{"compound": "thermal ALD of Ni on Ni(111) from Ni(CH2CHCH2)2, then CH3OH", "system": "doses: 10 Pa for 2 s then 100 Pa for 10 s, with 5 s purges", "method": "a mean-field microkinetic model on r2SCAN+rVV10//rev-vdW-DF2 (worse than guessing on published processes)", "remark": "this model missed its lab check; the model has no sink for the precursor's carbon, so any that stays limits growth; unlimited, CVD-like growth from an endless supply of gas, with solid C favoured", "net Ni gain per ALD cycle at a substrate temperature of 400 °C [atoms/nm²]": 2.2}